{"formula": "Hg4STe2Se", "sg": "Pmm2, orthorhombic", "case": "on the lattice of Cd4STe2Se", "xc": "mBJ", "calculated band gap [eV]": 0.00}
{"formula": "cubic cesium hexafluoroaluminate", "sg": "Fm-3m, cubic", "case": "+1% uniaxial strain along [110]", "xc": "PBE0@PBE", "calculated band gap [eV]": 9.57}
{"formula": "K2CdH2Br2", "sg": "P4/mmm, tetragonal", "xc": "LDA (VWN)", "calculated band gap [eV]": 0.16}
{"formula": "Ta2MoCo9", "sg": "R3m", "xc": "DFT-PBEsol", "calculated band gap [eV]": 0.00}
{"formula": "zinc-blende ZnSe", "sg": "F-43m", "case": "+2.4% biaxial strain in the (001) plane", "xc": "DFT-r2SCAN", "calculated band gap [eV]": 1.70, "experiment": "unstrained ZnSe (zincblende, F-43m): band gap 2.7 eV (298 K)"}
{"formula": "CdAl2SnO6", "sg": "P-3m1, trigonal", "case": "-1.5% biaxial strain in the (0001) plane", "xc": "rev-vdW-DF2", "calculated band gap [eV]": 0.00}
{"formula": "MnP-type PdGe", "sg": "Pnma", "case": "-1% biaxial strain in the (010) plane", "xc": "DFT-PBEsol", "calculated band gap [eV]": 0.00}
{"formula": "brookite titanium dioxide", "xc": "DFT-r2SCAN", "calculated band gap [eV]": 2.84, "experiment": "band gap 3.2 eV (brookite, approximate)"}
{"formula": "MgGa2SiO6", "sg": "P-6m2, hexagonal", "xc": "HSE03", "calculated band gap [eV]": 1.57}
{"formula": "AgInClBr", "sg": "Amm2, orthorhombic", "case": "-0.5% uniaxial strain along [100]", "xc": "rev-vdW-DF2", "calculated band gap [eV]": 1.04}
{"formula": "NbV2Si6", "sg": "C222", "xc": "BLYP", "calculated band gap [eV]": 0.00}
{"formula": "Fe8Co5Ni3", "sg": "P2/m, monoclinic", "case": "+0.8% biaxial strain in the (001) plane", "xc": "DFT-PBEsol", "calculated band gap [eV]": 0.00}